Compound & Symmetry & System & experiment & Functional & Remark & Result \\
\hline
CdHg2S3 & P3m1, #156 & Li_Cd defect, on 1 of 4 sublattice sites & - & PBE & doubtful & net spin magnetisation per cell 0.302 μB; largest single-site spin moment (m_max) 0.018 μB \\
wurtzite ZnSe & P63mc & (10-10) surface, 10.3 Å film & ZnSe (F-43m): surface energy 0.6 J/m² ((110) face, fracture energy, fracture experiments) & PBE+D3(BJ) & - & surface energy per unit area 0.56 J m⁻² \\